Calculated properties

[vdW-DF-cx] CsRbClI [R3m], (11-20) face, 10.2 Å film (remark: doubtful: it includes the strain energy of another functional's geometry): surface energy σ = 0.26 J/m^2
[rev-vdW-DF2] baddeleyite-type TiO2 [P2_1/c], (100) face, 14.1 Å film (remark: doubtful: it includes the strain energy of another functional's geometry): surface energy σ = 1.40 J/m^2 [observed: TiO2 (rutile, P42/mnm): mean surface energy 2.2 J/m² (surface enthalpy)]
[RPBE] fcc Pd, (111) face, 13.4 Å film (remark: doubtful: it includes the strain energy of another functional's geometry): surface energy σ = 1.07 J/m^2 [observed: Pd (fcc, Fm-3m): mean surface energy 2.1 J/m²]
[GGA-PBEsol] HfMoN2 [P-6m2], (11-20) face, 8.8 Å film: surface energy σ = 2.39 J/m^2